DFT results

| Crystal | System | Functional | Remark | Result |
|---|---|---|---|---|
| clean (110) facet of NiAl | ordered monolayer of the thiol C6H6S (R-SH → RS* + ½ H2, R = phenyl) | optB88-vdW on rev-vdW-DF2 geometries | this kind of calculation missed its lab check | surface coverage giving the lowest energy per molecule, out of 3.46 and 4.33 3.46 molecules/nm² |
| clean (10$\bar{1}$0) facet of GaN | ordered monolayer of the alcohol C18H38O (R-OH → RO* + H*, R = octadecyl, H* on a surface anion) | BEEF-vdW on rev-vdW-DF2 geometries | this kind of calculation missed its lab check | surface density that minimises the energy per adsorbed molecule (2.43, 3.04 and 4.06 compared) 4.06 molecules/nm² |
| clean hexagonal La$_2$O$_3$(0001) slab | ordered monolayer of C6H6O (R-OH → RO* + H*, R = phenyl, H* on a surface anion) | rev-vdW-DF2 | this kind of calculation missed its lab check; at one density or more, includes a rearrangement of the surface | surface density that minimises the energy per adsorbed molecule (2.99, 3.74 and 4.99 compared) 3.74 molecules/nm² |
| (111) face of bare iridium | ordered monolayer of the phosphonic acid C12H24F3O3P (R-PO(OH)2 → RPO3H* + ½ H2, R = 12,12,12-trifluorododecyl) | r2SCAN+rVV10 on rev-vdW-DF2 geometries | this kind of calculation missed its lab check | surface density that minimises the energy per adsorbed molecule (3.14, 3.93 and 4.49 compared) 3.93 molecules/nm² |
| bare Au(111) | ordered monolayer of the carboxylic acid C7HF5O2 (R-COOH → RCOO* + ½ H2, R = pentafluorophenyl) | BEEF-vdW on rev-vdW-DF2 geometries | this kind of calculation missed its lab check; without the herringbone reconstruction | surface density that minimises the energy per adsorbed molecule (2.75, 3.43 and 3.92 compared) 3.92 molecules/nm² |
| bare Cu(100) | ordered monolayer of the alcohol C12H26O (R-OH → RO* + ½ H2, R = dodecyl) | r2SCAN+rVV10 on rev-vdW-DF2 geometries | this kind of calculation missed its lab check | surface density that minimises the energy per adsorbed molecule (3.94, 4.51 and 5.26 compared) 5.26 molecules/nm² |
| bare Ta(110) | ordered monolayer of the thiol C11H25NS (R-SH → RS* + ½ H2, R = 11-aminoundecyl) | BEEF-vdW on rev-vdW-DF2 geometries | this kind of calculation missed its lab check | surface density that minimises the energy per adsorbed molecule (3.72, 4.35 and 5.21 compared) 4.35 molecules/nm² |
| bare wurtzite ZnO(10-10) | ordered monolayer of the phosphonic acid C6H2F5O3P (R-PO(OH)2 → RPO3H* + H*, R = pentafluorophenyl, H* on a surface anion) | rev-vdW-DF2 | this kind of calculation missed its lab check; at one density or more, protons moved, so the layer isn't quite the equation's product | surface density that minimises the energy per adsorbed molecule (2.39, 2.98 and 3.98 compared) 2.39 molecules/nm² |
| (111) face of bare silver | ordered monolayer of the carboxylic acid C12H24O3 (R-COOH → RCOO* + ½ H2, R = 11-hydroxyundecyl) | optB88-vdW on rev-vdW-DF2 geometries | this kind of calculation missed its lab check | surface density that minimises the energy per adsorbed molecule (3.97, 4.63 and 5.56 compared) 5.56 molecules/nm² |
| pristine (1$\bar{1}$02) face of the α polymorph of Al$_2$O$_3$ | ordered monolayer of the carboxylic acid C11H5F17O2 (R-COOH → RCOO* + H*, R = 1H,1H,2H,2H-perfluorodecyl, H* on a surface anion) | optB88-vdW on rev-vdW-DF2 geometries | this kind of calculation missed its lab check | surface density that minimises the energy per adsorbed molecule (2.05, 2.74 and 3.08 compared) 2.05 molecules/nm² |
| bare tetragonal SrTiO3(001), TiO2-ended | ordered monolayer of the sulfonic acid C8H18O3S (R-SO3H → RSO3* + H*, R = octyl, H* on a surface anion) | rev-vdW-DF2 | this kind of calculation missed its lab check | surface density that minimises the energy per adsorbed molecule (2.2, 3.3 and 4.95 compared) 3.30 molecules/nm² |
| (10$\bar{1}$0) face of bare ruthenium | ordered monolayer of the carboxylic acid C5H10O2 (R-COOH → RCOO* + ½ H2, R = butyl) | rev-vdW-DF2 | this kind of calculation missed its lab check | surface coverage giving the lowest energy per molecule, out of 3.49 and 4.36 4.36 molecules/nm² |